Computed values

Formula  Space group  Case  Theory  Result
BiSbTe3  Cm  -  PET-OMat-S+D3(BJ) (machine-learned potential)  bulk modulus B 34 GPa
TiSiC2  P63mc  -3% [0001] uniaxial strain  PET-OMat-S (machine-learned potential)  atomic volume 12 Å3/atom